Hf3Co4Si4 in Immm (no spin) was studied in r2SCAN, where its bulk modulus equals 200 GPa.
Within r2SCAN, CdSeSO7 in P-1 is found to have a bulk modulus of 12 GPa.